Within GGA-PBEsol, Ag2GaAlO4 (space group No. 82) is found to have a formation energy of -1.56 eV per atom.
Within r²SCAN, a neutral Cs interstitial in Cs2IrPdO6 (space group P-3m1) (30-atom cell) (remark: not the ground state) is found to have a largest shift of a host atom of 1.000 Å.